Calculations on trigonal Pt3Se4Te2 (#156) (-1% biaxial strain in the (0001) plane) with rev-vdW-DF2 yield a lattice constant a of 3.853 Å, a lattice constant c of 15.27 Å, a density of 9.779 g/cm³, a mean distance to the nearest neighbour of 2.587 Å, a shortest distance from Te to its first shell of neighbours of 2.647 Å and a longest distance from Te to its first shell of neighbours of 2.653 Å.
Calculations on SbNbS4 (P-6m2) (-1% biaxial strain in the (0001) plane) with PBE+D3(BJ) yield a lattice constant a of 3.384 Å, a lattice constant c of 12.06 Å, a density of 4.759 g/cm³, a mean distance to the nearest neighbour of 2.552 Å, a shortest distance from Nb to its first shell of neighbours of 2.487 Å and a longest distance from Nb to its first shell of neighbours of 2.487 Å.